With GGA-PBEsol, we obtain for Sc4SbS2 (Cmcm) a N(E) within ~0.4 eV of E_F of 0.587 states/eV per atom, a modulus of rigidity (Hill average) of 45.68 GPa, a polycrystalline Young's modulus (Hill) of 117.9 GPa, a ν_H of 0.290, a longitudinal wave velocity of the polycrystalline aggregate of 5.930 km/s and a transverse sound velocity v_t of the polycrystalline aggregate of 3.223 km/s.
Calculations on Cr8C7P (C2) with GGA-PBEsol yield a N(E) within ~0.4 eV of E_F of 0.589 states/eV per atom and a ΔH_mix relative to CrP (Cmcm) and CrC (Cmcm) of 68.88 meV per atom.
With PET-OMat-S (machine-learned potential), we obtain for GaZn3Y4 (R-3m) a volume per atom of 22.9 Å^3/atom.
Calculations on Cd substituting for Zr in ZrNi2Si2 (I4/mmm) (1 in 5) with GGA-PBEsol yield a N(E) within ~0.4 eV of E_F of 0.548 states/eV per atom.
With HSE06+D3(BJ), we obtain for germanium on the gallium site (site 1 of 2) in PbGa2Br6 (R3) (1 in every 8 substituted) a computed widest band gap in the vicinity of the Fermi level of 1.489 eV, a computed electronic gap between occupied and empty levels of 1.275 eV, a net spin magnetic moment per cell of 1 Bohr magnetons and a maximum local spin moment of 0.261 Bohr magnetons.
With PET-OMAD-S (machine-learned potential), we obtain for Ge substituting for Sn (site 1 of 3) in La2Pd3ZnSn4 (C222) (1 in 12) a substitutional energy of 0.09 eV.
With GGA-PBEsol, we obtain for Tb3TlRb2S6 (C2/m) a computed band gap of 0.18 eV.
With HSE06 hybrid DFT, we obtain for ordered Hf2NiAs0.5P0.5 (P-1) a N(E) within ~0.4 eV of E_F of 0.421 states/eV per atom and a ΔH_mix relative to Hf2NiP (P21/m) and Hf2NiAs (P21/m) of 2.847 meV per atom.